{"formula": "ScTiTaO6", "sg": "P-31c, No. 163", "xc": "LDA+U", "mh* (harmonic average over directions) [mₑ]": 1.186}
{"formula": "BaBe2CdB2O6F2", "sg": "P-3, No. 147", "xc": "r²SCAN", "remark": "doubtful", "mh* (harmonic average over directions) [mₑ]": 1.936}
{"formula": "PbCdSe2", "sg": "P63mc, No. 186", "case": "-4.5% strain applied along the [11-20] axis", "xc": "DFT-LDA", "mh* (harmonic average over directions) [mₑ]": 0.248, "strain energy [meV atom⁻¹]": 5.280, "uniaxial stress (+ tensile, − compressive) [GPa]": -1.410}
{"formula": "Na2SiN2", "sg": "C2/m, No. 12", "xc": "MGGAC", "remark": "doubtful", "mh* (harmonic average over directions) [mₑ]": 2.054}
{"formula": "SrSnSe2", "sg": "Cm, No. 8", "xc": "vdW-DF", "mh* (harmonic average over directions) [mₑ]": 0.157}
{"formula": "ordered MgS0.2Te0.8", "sg": "Imm2, No. 44", "xc": "GGA-PBEsol", "mh* (harmonic average over directions) [mₑ]": 0.590, "polycrystalline shear modulus in the Voigt-Reuss-Hill approximation [GPa]": 12.72, "isotropic Young's modulus in the Voigt–Reuss–Hill (VRH) scheme [GPa]": 34.44, "Poisson's ratio (Hill)": 0.354, "vL (polycrystal) [km/s]": 3.970}
{"formula": "Sn2Pb2SSe3", "sg": "P3m1, No. 156", "xc": "r²SCAN", "mh* (harmonic average over directions) [mₑ]": 0.564}
{"formula": "Li6UO6", "sg": "R-3m, No. 166", "xc": "TASK", "remark": "doubtful", "mh* (harmonic average over directions) [mₑ]": 2.497}
{"formula": "K2SI3Br3", "sg": "Fmm2, No. 42", "xc": "r²SCAN", "remark": "doubtful", "mh* (harmonic average over directions) [mₑ]": 0.805}
{"formula": "high-temperature BaSiO3", "case": "pressure: 6 GPa", "xc": "GGA-PBEsol", "mh* (harmonic average over directions) [mₑ]": 4.789}
{"formula": "SnGeSi6", "sg": "I-4", "case": "-1.2% biaxial strain in the (100) plane", "xc": "r2SCAN-L", "mh* (harmonic average over directions) [mₑ]": 0.208}
{"formula": "Sr10N4SeS3", "sg": "P1", "case": "-3% biaxial strain in the (010) plane", "xc": "MS0", "mh* (harmonic average over directions) [mₑ]": 1.820}